First-principles data

crystal & space group & system & method & volume [Å³ per atom] \\
\hline
Al2BiLaO6 & Imm2, no. 44 & - & r2SCAN & 11 \\
Sn2CuCo5 & Pmm2, no. 25 & - & PBEsol & 13 \\
FeZrH2 & Cmmm, no. 65 & - & PBEsol & 9 \\
Ti3BC2 & I4/mmm & at 16 GPa & PET-OMat-S (machine-learned potential) & 10 \\